Calculations on Cd7ZnSeTe7 (R3m) (+1% biaxial strain in the (0001) plane) with r²SCAN yield an average volume per atom of 34 Å³ per atom.
With r2SCAN+D4, we obtain for Ga6P3AsSb2 (P3m1, no. 156) an average volume per atom of 23 Å³ per atom.
With r²SCAN, we obtain for Pd2Au2Al (I4/mmm) an average volume per atom of 16 Å³ per atom.
Calculations on ordered Zr0.5Ti0.5Pd (P4/mmm, no. 123) with SevenNet-0 (machine-learned potential) yield an average volume per atom of 18 Å³ per atom.